bcc Fe, Fe vacancy, in the lowest form on its migration path
functional: RPBE
remark: this method missed its lab check
relaxation volume: -1.6 Å³